Compound; Space group; Functional; Result
Sn2Te3; Pnma; r²SCAN+rVV10; "mean Bader charge (Sn) 0.67 e; mean Bader charge (Te) -0.45 e"
K3Cr2Br9; P63/m; r²SCAN+U+rVV10; "mean Bader charge (K) 0.87 e; mean Bader charge (Cr) 1.47 e; mean Bader charge (Br) -0.62 e"
hexagonal Ca-Y-Ga compound CaYGa4; P6/mmm; r2SCAN meta-GGA; "mean Bader charge (Ca) 1.41 e; mean Bader charge (Y) 1.66 e; mean Bader charge (Ga) -0.77 e"
tetragonal La-Ni-Pt-Ga compound La2NiPt3Ga4; P-4m2; r2SCAN meta-GGA; "mean Bader charge (La) 1.65 e; mean Bader charge (Ni) -0.36 e; mean Bader charge (Pt) -1.44 e; mean Bader charge (Ga) 0.34 e"
Ba5SrIn3; P63/mcm; r2SCAN meta-GGA; "mean Bader charge (Ba) 0.94 e; mean Bader charge (Sr) 1.15 e; mean Bader charge (In) -1.95 e"
KHgFe2I8; P-1; r²SCAN+U+rVV10; "mean Bader charge (K) 0.89 e; mean Bader charge (Hg) 0.50 e; mean Bader charge (Fe) 1.06 e; mean Bader charge (I) -0.44 e"
orthorhombic Pt-Cu-Zn compound PtCuZn2; Pmmn; r2SCAN meta-GGA; "mean Bader charge (Pt) -1.03 e; mean Bader charge (Cu) 0.13 e; mean Bader charge (Zn) 0.45 e"
rhombohedral YScSbTe; R3m; r²SCAN+rVV10; "mean Bader charge (Y) 1.60 e; mean Bader charge (Sc) 1.58 e; mean Bader charge (Sb) -1.78 e; mean Bader charge (Te) -1.40 e"